DFT results

* CoPt7Ni6 [C2/m], +1.5% uniaxial strain along [001]: MACE-MPA-0 (machine-learned potential) volume 13 Å³/atom
* InGa2AlO6 [R3]: r2SCAN0 theoretical smallest direct gap 5.656 eV
* MgHg4O5 [R3m]: r²SCAN theoretical band gap 0.0 eV
* PtNiAl3 [P3m1], at p = 4 GPa: r²SCAN lattice constant a 4.076 Å, lattice constant c 5.008 Å, density 7.715 g/cm³, mean distance to the nearest neighbour 2.449 Å, shortest distance from Pt to its first shell of neighbours 2.479 Å, longest distance from Pt to its first shell of neighbours 2.820 Å
* SrZn2Ga2 [P4/nmm]: PBE density 5.684 g/cm³, mean distance to the nearest neighbour 2.744 Å, lattice constant a 4.359 Å, lattice constant c 11.00 Å, mean distance from the Sr site to its 16 nearest neighbours 3.424 Å
* Sc3AlN4 [I4/mmm], (001) biaxial strain, ε∥ = +1%, ε⊥ = 0: PBEsol energy relative to the unstrained cell 3.097 meV/atom, mean in-plane stress, positive in tension 4.849 GPa
* Ca2TiMnO6 [P4/mmm]: MACE-MPA-0 (machine-learned potential) (remark: not the ground state) bulk modulus 168 GPa
* NaCl-type ScSb, +2% strain applied along the [001] axis: revPBE (remark: without LO-TO splitting) highest zone-center phonon frequency 204 cm-1
* InGa2AlSb4 [R3m], -3% strain applied along the [11-20] axis: MACE-MPA-0 (machine-learned potential) energy relative to the unstrained cell 5.678 meV/atom, uniaxial stress, positive in tension -1.940 GPa
* Si2CGe [Pmn21], +1.5% biaxial strain parallel to (001): PBEsol (remark: doubtful) energy relative to the unstrained cell 5.874 meV/atom
* Mg2ZrTiO6 [Fm-3m]: PBE (remark: doubtful) hole mass (harmonic mean over directions) 1.584 m_e
* MnBi2Te4 [R-3m], -1.5% biaxial strain parallel to (0001): rev-vdW-DF2 strain normal to the (0001) plane 1.578 %